First-principles data

compound & symmetry & system & method & result \\
\hline
monoclinic gallium aluminum antimonide GaAlSb$_{2}$ & Cm, no. 8 & under uniaxial strain of +3.6% in the [100] direction, other dimensions fixed & PET-OMAD-S (machine-learned potential) & energy relative to the unstrained cell 10.53 meV/atom; uniaxial stress, positive in tension 3.188 GPa \\
Ge$_{2}$SSe & - & ultrathin sheet, isotropic in-plane strain of +2.4% & LDA & energy relative to the unstrained cell 9.344 meV/atom; mean in-plane stress, positive in tension 1.497 N/m \\